Simulation summary

Compound & Space group & Functional & Shear modulus (Hill average) [GPa] & Young's modulus (Hill average) [GPa] & Elastic constant C11 [GPa] & Elastic constant C12 [GPa] & Elastic constant C44 [GPa] \\
\hline
Al1 As1 Ca2 O6 & Fm-3m & DFT (PBEsol) & 130.0 & 316.9 & 330.7 & 116.3 & 147.9 \\